Computed values

monoclinic NNbO₃Ti (P2₁, #4) / r²SCAN / electronic permittivity by r2SCAN 8.28
orthorhombic In₃NaS₅ (Pbam, #55) / r²SCAN / volume 22 Å³ per atom
V2O5 (P4/n), temperature: 900, bands: hse06, carriers: electrons, doping: 19 / strained cells' levels (r²SCAN, without spin-orbit coupling) / electrons' deformation potential 1.4 eV
LiAgF4 (C2/c) / r²SCAN / net moment 0.0 μB per atom
calcite-type GaBO3 (R-3c) / r²SCAN / density 4.96 g/cm³ / energy above competing phases -29 meV/atom / cohesive energy 5.82 eV/atom
monoclinic As₇LiMg₂Si₄ (P2₁, #4) / LDA / calculated least direct gap 1.50 eV
monoclinic AgGeTe₃Zn (P2₁/c, #14) / MPB, on r²SCAN with the gap of HSE06 / least pitch of two waveguides at 1550 nm 1160 nm
hexagonal BeO₃Ti₂ (P-62m, #189) / r²SCAN+U / density 4.33 g/cm³ / energy above competing phases 218 meV/atom
hexagonal Be₂Co (P-62m, #189) / r²SCAN / volume 8 Å³ per atom
triclinic IrTe₂ (P-1, #2) / vdW-DF-cx / density 10.35 g/cm³ / energy above competing phases 23 meV/atom / states at Fermi level 0.27 per eV per atom [observed: IrTe2 (P-3m1): density = 10.3 g/cm³ (X-ray density)]
trigonal ordered Mg₀.₂Zn₀.₈O (P3m1, #156), temperature: 300 / Boltzmann equation in PET-MAD, on a structure that the potential relaxed and DFT didn't / share of the lattice thermal conductivity that is tunnelling between modes at 300 K by the Boltzmann equation in a learned potential 1.17 % / share of the heat-carrying phonons' scattering that is by four-phonon collisions at 300 K by the Boltzmann equation in a learned potential 9.3 % / free path beyond which half of the heat is carried at 300 K by the Boltzmann equation in a learned potential 54.0 nm / lattice thermal conductivity along a at 300 K by the Boltzmann equation in a learned potential 30.89 W/(m K) / lattice thermal conductivity along b at 300 K by the Boltzmann equation in a learned potential 30.89 W/(m K) / lattice thermal conductivity along c at 300 K by the Boltzmann equation in a learned potential 18.96 W/(m K)
rhombohedral Na₂ScSe₄Y (R-3m, #166), (01-15) face / r²SCAN / surface energy 0.5 J/m²